an orthorhombic Mg3LaY2Ir3(010) slab [Amm2] (film 12.5 angstroms in thickness) was studied in HSE12, where its computed band gap equals 0.00 eV. A Sr-for-Rb substitution in tetragonal RbF2 [I4/mmm] (on 1 of 8 sublattice sites) was studied in HSE06 hybrid DFT, where its density of states within about 0.4 eV of the Fermi level equals 0.775 states/eV per atom.